Calculated properties

At the LAK level, cubic Hg<sub>3</sub>Bi<sub>2</sub> (Pn-3m) (remark: doubtful) shows an electronic density of states near the Fermi level (within about 0.2 eV) of 0.494 states/eV per atom. At the PBE level, KLaZr2O6 (Pmma) (-0.75% biaxial strain in the (001) plane) shows a strain energy of 1.486 meV atom⁻¹ and a mean biaxial stress (tension positive) of -2.103 GPa. At the PBEsol level, orthorhombic ordered Sn<sub>0.5</sub>Ge<sub>0.5</sub>O<sub>2</sub> (Cmmm) (+2.25% shear strain between [010] and [001]) (remark: without LO-TO splitting) shows a highest Γ-point phonon frequency of 731 cm^-1. At the HSE06 level, tetragonal ordered Si<sub>0.25</sub>Ge<sub>0.75</sub> (P-4m2) (-2% biaxial strain in the (001) plane) (remark: doubtful: it includes the strain energy of another functional's geometry) shows a strain energy of 14.15 meV atom⁻¹.